When Lu2Si2O7 (lutetium disilicate) (space group C2/m, monoclinic) (at 3 GPa) is calculated with MGGAC, the mean electron effective mass is 0.50 electron masses. When Sr2TeCl2 (space group R-3m) is calculated with vdW-DF-cx, the mean electron effective mass is 0.48 electron masses. We ran hybrid DFT (HSE06) on Ga4In3N7 (space group R3m, rhombohedral) and found that its mean electron effective mass is 0.24 electron masses. When Al7As4Sb3 (space group R3, rhombohedral) ([0001] axis strained uniaxially by +0.8%) is calculated with hybrid DFT (HSE06), the mean electron effective mass is 0.32 electron masses. We ran rVV10 on C8H4N2O2 (space group P21/c, monoclinic) and found that its mean electron effective mass is 2.75 electron masses. We ran DFT (r2SCAN) on BaSrBi4O12 (space group C2/m, monoclinic) (+1.6% (001) biaxial strain, out-of-plane dimension fixed) and found that its mean electron effective mass is 0.43 electron masses. We ran DFT (r2SCAN) on CdSrSc4O8 (space group P-31m) and found that its mean electron effective mass is 0.55 electron masses. We ran hybrid DFT (HSE06) on Rb2CaMgSb2 (space group P-4m2, tetragonal) ([001] axis strained uniaxially by +1%) and found that its mean electron effective mass is 0.17 electron masses. When MgBi2O4 (space group C2/m) (at 6 GPa) is calculated with GAM, the mean electron effective mass is 0.75 electron masses. When In6WO12 (space group R-3, rhombohedral) (+5.4% [1-100]/[0001] shear strain) is calculated with DFT (PBEsol), the mean electron effective mass is 0.24 electron masses. When InAl5AsSb5 (space group P3m1) is calculated with WC, the mean electron effective mass is 0.06 electron masses. When C5H5ClIAs (space group P21/m, monoclinic) is calculated with rVV10 (remark: doubtful), the mean electron effective mass is 1.72 electron masses. When Ag2Se (disilver selenide) (space group Pn-3m, cubic) is calculated with DFT (r2SCAN), the mean electron effective mass is 0.28 electron masses. Measurements on Ag2Se (P212121) find an electron mass of 0.19 m_e (in equilibrium with silver). We ran TM on Rb2FeBr5 (space group I4mm, tetragonal) (remark: not the ground state; doubtful) and found that its mean electron effective mass is 3.79 electron masses. When ordered Al0.625Ga0.375N (space group C222, orthorhombic) ([100] axis strained uniaxially by -1.5%) is calculated with TASK, the mean electron effective mass is 0.36 electron masses. When SrCaSb (space group I4/mmm, tetragonal) is calculated with mBEEF, the mean electron effective mass is 0.70 electron masses. When CsY2TlTe4 (space group P-6m2) (+2.4% biaxial strain in the (0001) plane) is calculated with DFT (r2SCAN), the mean electron effective mass is 0.58 electron masses. We ran DFT (PBEsol) on Si2GeC3 (space group Cm) (remark: doubtful) and found that its mean electron effective mass is 0.40 electron masses. When chalcopyrite CdSiAs2 (space group I-42d) (-0.75% biaxial strain in the (100) plane) is calculated with vdW-DF2, the mean electron effective mass is 0.04 electron masses. When Al2SnO5 (space group Pnnm) is calculated with DFT (r2SCAN), the mean electron effective mass is 0.39 electron masses. When Zn2Sc3AlO8 (space group R-3m) (on the lattice of Zn2Ga3AlO8) is calculated with DFT (r2SCAN), the mean electron effective mass is 0.55 electron masses. When HfPt2Se6 (space group C2/m, monoclinic) is calculated with r2SCAN+D3(BJ), the mean electron effective mass is 0.60 electron masses. When MgV2O5 (space group Cmcm) (+2.4% uniaxial strain along [001]) is calculated with DFT (PBEsol) (remark: doubtful), the mean electron effective mass is 2.20 electron masses. We ran rVV10 on Ne (neon) (space group Fm-3m, cubic) (at 4.5 GPa) and found that its mean electron effective mass is 0.70 electron masses. Experimentally, Ne (solid, Fm-3m) at ambient pressure has an electron mass of 0.5 m_e (from Wannier series of Xe impurity, impurity exciton spectra).